Calculated properties

SrAcCrO4 (#107) was studied in r2SCAN+SOC, where its MAE per unit volume equals -0.090 MJ/m³ and its magneto-crystalline anisotropy energy E_MCA equals -0.055 meV per magnetic atom.

Within r2SCAN with HSE06 band edges, a substitutional Fe impurity at the Nb site in Nb2MoO8 (#1) (site 1a at 0.37 0.13 0.26, in the growth that favours it most) is found to have a formation energy for E_F in the middle of the band gap of 2.41 eV.